Compound & Symmetry & Case & Functional & Remark & ¹⁷⁷Hf Fermi contact hyperfine interaction [MHz] & Dipolar ¹⁷⁷Hf hyperfine coupling constant T (A∥ = a_iso + 2T) [MHz] \\
\hline
monoclinic HfO2 & P21/c & La on Hf's site next to W on Hf's site, charge +2, spin 1/2, about C1 symmetry, nucleus: Hf with 7 O at 2.01 to 2.56 Å, 2.56 Å from the atom with the most spin & HSE06 hybrid DFT & the isotropic part lacks core polarization & -20.4 & -0.89 \\
zircon-type hafnium silicate & - & defect pair of a N substitutional on O and a N substitutional on O, charge -1, spin 1/2, about C1 symmetry, nucleus: Hf with 7 O at 2.10 to 2.34 Å and 1 N at 2.19 Å, 4.74 Å from the atom with the most spin & r²SCAN on HSE06 geometries & this charge is never the stable one; the isotropic part lacks core polarization & 18.4 & 2.08 \\
HZO & Pc, No. 7 & defect pair of a F substitutional on O and a F substitutional on O, polar orthorhombic phase, Hf and Zr in alternate (001) planes, charge -1, spin 1/2, on the O site with 1 Hf and 2 Zr at a mean 2.11 Å and the O site with 1 Hf and 2 Zr at a mean 2.11 Å, about C1 symmetry, nucleus: Hf with 7 O at 2.04 to 2.26 Å, 5.79 Å from the atom with the most spin & DD-PBE0 on HSE06 geometries & hardly checked against measurements for such a metal; this charge is never the stable one; the isotropic part lacks core polarization & 18.7 & 0.50 \\
θ-Al2O3 & C2/m & F on O's site next to Hf on Al's site, charge -1, spin 1/2, on the O site with 3 Al at a mean 1.83 Å and the Al site with 6 O at a mean 1.93 Å, about C1 symmetry, nucleus: Hf with 5 O at 2.07 to 2.38 Å and 1 F at 2.20 Å, part of the defect and with the most spin & DD-PBE0 on HSE06 geometries & hardly checked against measurements for such a metal; the orbital term is left out, and may be large; the isotropic part lacks core polarization & 26.5 & -15.2 \\